Calculated properties

With HISS, we obtain for interstitial O near the interface of HfO2/SiO2 on Si(001) (model 2) (3.2 Å into the amorphous HfO2 from interface 3, the second interface of SiO2 with HfO2, bonded to 1 Hf + 1 Si at charge -2, Fermi level at the VBM of Si, against O2 molecules) (remark: one site in one model; includes a wider rearrangement of the stack; the defect moves or rebonds away from this site; not checked against measurements) a formation energy, charge state -2 of -1.99 eV. With r²SCAN+rVV10//rev-vdW-DF2, we obtain for Si-terminated MnP-type RhSi(011) (axes b < a < c) precovered with 2.5 Cl per nm² with adsorbed atomic Rh (1.58 nm² surface supercell) (remark: the same calculation in rev-vdW-DF2 missed its lab check on clean surfaces) a ΔEf (reference: Rh(s)) of 0.66 eV and a change in adsorption energy relative to the clean surface (positive = weaker binding) of -0.11 eV. Calculations on interstitial C near the interface of nitrided SiO2 on the polar faces of 4H-SiC (0.4 Å into the 4H-SiC from interface 1, the Si face, (0001), of 4H-SiC against nitrided SiO2, bonded to 4 Si at charge +2, bonded to 4 Si at charge -2, Fermi level at the VBM of 4H-SiC, against graphite) with HSE06 hybrid DFT (remark: one site in one model; the defect moves or rebonds away from this site; a charge may be bound only by the small cell; its depth differs with its charge; not checked against measurements) yield a formation energy, charge state +2 of 3.05 eV. With optB88-vdW//rev-vdW-DF2, we obtain for CH3CH2O adsorbed on Mo(110) with a precoverage of 1.7 C6H6 nm⁻² (1.75 nm² surface supercell) (remark: the same calculation in rev-vdW-DF2 missed its lab check on clean surfaces) a formation energy (gas-phase references: CH4, H2O, H2) of -0.15 eV. With RPBE//rev-vdW-DF2, we obtain for Rh(cyclo[CCHCHCHCH]) adsorbed on Al/Rh-terminated RhAl(110) precovered with 2.0 Al(CH3) per nm² (1.01 nm² surface supercell) (remark: the same calculation in rev-vdW-DF2 missed its lab check on clean surfaces; an adsorbed state may be short-lived) a formation energy, ΔE_form, using solid Rh, CH4 gas and H2 gas as references of 6.60 eV and a change in adsorption energy relative to the clean surface (positive = weaker binding) of -0.90 eV. Calculations on a vacant Ge site near the boundary between GeO2 and a Ge(001) substrate (0.9 Å into the Ge from interface 1, at a site bonded to 2 Ge + 2 O, Fermi level at the VBM of Ge, against Ge) with r2SCAN meta-GGA (remark: one site in one model; includes a wider rearrangement of the stack; not converged with the cell's size; not checked against measurements) yield a formation energy, charge state -2 of 2.06 eV and a formation energy, charge state -3 of 2.69 eV. Calculations on interstitial O near the interface of amorphous HfO2 on monolayer WSe2 (0.1 Å into the monolayer WSe2 from interface 1, bonded to 1 Hf + 1 Se at charge 0, bonded to 3 Hf at charge -2, Fermi level at the VBM of monolayer WSe2, against O2 molecules) with HISS (remark: one site in one model; includes a wider rearrangement of the stack; not converged with the cell's size; not checked against measurements) yield a formation energy, charge state 0 of -0.27 eV and a formation energy, charge state -1 of 0.57 eV. Calculations on CoCl* on CoSi2(111) (Si-terminated) with 5.4 Co per nm² pre-adsorbed (1.12 nm² surface supercell) with optB88-vdW//rev-vdW-DF2 (remark: the same calculation in rev-vdW-DF2 missed its lab check on clean surfaces) yield a formation energy, ΔE_form, using solid Co, HCl gas and H2 gas as references of -1.19 eV and a change in adsorption energy relative to the clean surface (positive = weaker binding) of -0.01 eV.